r²SCAN+U predicts that orthorhombic CuNiF4 (Cmmm, #65) has a theoretical direct band gap of 2.11 eV.
DFT (r2SCAN) predicts that trigonal HgPtAsO6 (P-31c, #163) has a theoretical band gap of 0.00 eV.
r²SCAN+rVV10 predicts that monoclinic Ta2PdSe2S4 (C2/m, #12) has an absorptive part of the interband relative permittivity at 0.5 eV of 8.4, an absorptive part of the interband relative permittivity at 0.75 eV of 5.7, an absorptive part of the interband relative permittivity at 1 eV of 12, an absorptive part of the interband relative permittivity at 1.25 eV of 4.1, an absorptive part of the interband relative permittivity at 1.5 eV of 3.8 and an absorptive part of the interband relative permittivity at 2 eV of 6.6.
DFT (r2SCAN) predicts that orthorhombic Cr3AlB4 (Pmmm, #47) has a B0 of 223 GPa.
DFT (r2SCAN) predicts that cubic V6CrSi (Pm-3, #200) has a Curie temperature (Tc) of 699 K, a mean-field critical temperature of 874 K, a Curie–Weiss θ of 874 K and a bandwidth of the spin-wave dispersion of 400 meV.
DFT (r2SCAN) gives tetragonal Pd2AgGa (P4/mmm, #123) a modulus of elasticity in shear of 46.0 GPa, a tensile modulus of 125 GPa, a Poisson coefficient of 0.36, a density of 10.7 g/cm3, a bulk modulus (K) of 145 GPa and a universal elastic anisotropy index of 0.82.
DFT (r2SCAN) predicts that tetragonal Sc2Pt2Ag (P4/mbm, #127) has a Sc 3d partial density of states at the Fermi level per eV per Sc atom of 0.89, a Pt 5d partial density of states at the Fermi level per eV per Pt atom of 0.16 and an Ag 4d partial density of states at the Fermi level per eV per Ag atom of 0.038.
DFT (r2SCAN) gives tetragonal YNi4In8 (I4/mmm, #139) an absorptive part of the interband relative permittivity at 3 eV of 17 and an absorptive part of the interband relative permittivity at 5 eV of 9.1.